Computed values

At the HISS level, MgCo5Ga4 in No. 123 shows a density of states within about 0.2 eV of the Fermi energy of 0.164 states/eV per atom.
At the HSE level, ordered AlP0.5Sb0.5(11-20) surface in No. 160 (film 6.2 angstroms in thickness) shows an ionization potential of 5.48 eV.
At the HSE level, SrMnSi(1 0 0) surface in No. 129 (film 5.9 angstroms in thickness) shows a net magnetization of 1.00 μB per atom.
At the GGA-PBEsol level, indium-site germanium (GeIn) (site 1 of 2) in Pd12In3Sn in No. 123 (1/6 substitution) shows a ΔE_sub of 0.18 eV.
According to r²SCAN, HfGeS(1 0 0) surface in No. 129 (film 9.0 angstroms in thickness) (remark: doubtful: it includes the strain energy of another functional's geometry) has a surface energy per unit area of 1.32 J/m2.
At the HSE level, a neutral zirconium vacancy defect (VZr) in a sheet of ordered Hf0.5Zr0.5STe (supercell of 36 atoms) (remark: doubtful) shows an electron affinity (EA) of 5.61 eV.
At the SevenNet-l3i5 (machine-learned potential) level, neutral indium on the aluminum site (InAl) (next to 4 P) in In3Al3P2As4 in No. 156 (48-atom simulation cell, with respect to the elemental phases) shows an E_form of 0.47 eV.
At the HSE level, palladium-site copper (CuPd) in FePd2Ni7 in No. 10 (1/6 substitution) shows a density of states within about 0.4 eV of the Fermi energy of 0.315 states/eV per atom, a near-EF spin polarization of -31.35 % and a largest on-site spin moment of 3.420 Bohr magnetons.
According to r²SCAN+D3(BJ), a two-dimensional crystal of Hf2TiSe2Te4 in No. 12 (1 layer thick) has a cleaving energy of 0.34 J/m2.
At the BEEF-vdW level, neutral interstitial nitrogen (N(i)) in Ba2Zn4InGe3 in No. 115 (supercell of 30 atoms) shows a density of states within about 0.4 eV of the Fermi energy of 0.313 states/eV per atom.
At the DFT-LDA level, MnPdAl2(1 1 0) surface in No. 123 (film 8.0 angstroms in thickness) (remark: doubtful: it includes the strain energy of another functional's geometry) shows a surface energy per unit area of 2.04 J/m2.
At the r²SCAN+D3(BJ) level, a two-dimensional crystal of HfSn2S4Se2 in No. 12 (1 layer thick) shows a me* of 0.62 m_0.
At the PET-OMat-S (machine-learned potential) level, neutral indium on the antimony site (InSb) (site 7 of 7) in InGa6Sb7 in No. 1 (28-atom simulation cell, with respect to the elemental phases) shows an E_form of 1.13 eV.
According to HSE, ordered Rb0.5K0.5NaSe in No. 99 has a me* of 0.26 m_0.
At the optB88-vdW level, the (010) surface of Hf2TiMoN2 in Amm2 (7.5 Å film) shows an E_vac − EF of 3.94 eV.
According to r²SCAN, Sc4S in R-3m has a calculated band gap of 0.00 eV.
At the r²SCAN+rVV10 level, the (1 0 0) surface plane of CoSi (cobalt monosilicide) in No. 62 (film 5.3 angstroms in thickness) shows a net magnetization of 0.56 μB per atom.
At the GGA-PBEsol level, Ba2MgAsSb(1 0 0) surface in No. 36 (film 4.7 angstroms in thickness) shows an ionization potential of 2.59 eV.
According to GGA-PBEsol, oxygen-site germanium (Ge(O)) (site 3 of 4) in TaVO5 in No. 62 (1/20 substitution) (remark: doubtful) has a calculated widest DOS gap near the Fermi level EF of 1.457 eV.
According to r²SCAN-L, Mg10NiRh7Bi2 in No. 139 (two widely spaced dopants) (remark: doubtful: it includes the strain energy of another functional's geometry) has a pair interaction energy (negative = attractive) of 0.004 eV.
According to GGA-PBEsol, C38-type manganese aluminum germanide has a length of lattice vector a of 3.851 Å and a c of 5.816 Å. Experiment gives it a = 3.91, c = 5.943 Å (tetragonal, X-ray diffraction).
At the HSE level, the (100) surface of ScIn3AlN5 in Imm2 (5.1 Å film) (remark: doubtful: the cell's symmetry or starting geometry may have kept it from a lower structure) shows a calculated direct band gap of 0.654 eV.
According to r²SCAN, AgZnAsO4(1 0 0) surface in No. 82 (film 5.0 angstroms in thickness) has an avg. NN distance rNN of 1.779 Å, a slab thickness between the outermost nuclei of 3.896 Å and a shortest interatomic distance of 1.673 Å.
According to GGA-PBEsol, the (010) surface of Cu2GeSe3 in Cmc21 (10.1 Å film) has an ionization potential of 4.85 eV.
At the GGA-PBEsol level, KCN6O2 in P-1 (remark: without LO-TO splitting) shows a maximum zone-center phonon frequency (no LO-TO splitting) of 1607 1/cm.
At the r²SCAN+D3(BJ)-ATM level, neutral indium on the arsenic site (InAs) (site 2 of 3) in ordered In0.125Ga0.875P0.625As0.375 in No. 8 (32-atom simulation cell, with respect to the elemental phases) (remark: doubtful) shows an E_form of 2.51 eV.
At the GGA-PBEsol level, FeCo2 in No. 12 shows a formation energy from the elements of 0.03 eV per atom.
According to r²SCAN, a thin (001)-oriented layer of TaNb2 (thickness t ≈ 10 Å) has an E_vac − EF of 3.68 eV.
At the HSE level, the (0 1 0) surface plane of Ga2S3 (gallium sesquisulfide) in No. 8 (film 5.5 angstroms in thickness) shows an ionization potential of 6.25 eV.
At the r²SCAN level, HfZrO4 in I41/a (remark: doubtful: two programs disagree under PBEsol) shows a calculated band gap of 4.84 eV.
At the HSE level, Nd2CuZn4Ga3 in No. 115 shows a density of states within about 0.4 eV of the Fermi energy of 0.330 states/eV per atom, a near-EF spin polarization of -4.03 % and a largest on-site spin moment of 3.068 Bohr magnetons.
According to r²SCAN+D3(BJ), a neutral hafnium vacancy defect (VHf) in HfTaS2Te2 in No. 156 (supercell of 24 atoms) (remark: doubtful: the result may have an error that comes from the set-up or the analysis) has a mean outward relaxation of the nearest neighbours around the defect of -0.029 Å.